First-principles data

Compound & Space group & Functional & Remark & Enthalpy of formation [eV/atom] \\
\hline
HfV3O8 & C2/m & SCAN & doubtful: it includes the strain energy of another functional's geometry & -2.9 \\
trigonal Ga₄Te₂SeS & P3m1 & PBE+D3(BJ) & - & -0.4 \\
tetragonal ordered Hg₀.₇₅Zn₀.₂₅ & I4/mmm & PBE+D4 & - & 0.1 \\
tetragonal ordered Ge₀.₅Si₀.₅S₂ & I4̄ & SevenNet-l3i5 (machine-learned potential) & - & -0.5 \\